Q: What does Boltzmann equation in r2SCAN+U give for Cr3 La1 O6 in Cmcm (temperature: 600) (remark: without scattering by spins)?
A: The isotropically averaged lattice contribution to the thermal conductivity at 600 K (DFT+U, r2SCAN functional) is 9.80 W m-1 K-1, the smallest principal value of the lattice thermal conductivity tensor at 600 K from the Boltzmann transport equation with r²SCAN+U is 6.22 W m-1 K-1 and the κ_lat anisotropy ratio (max/min) at 600 K from BTE calculations using r2SCAN with a Hubbard U correction is 2.02.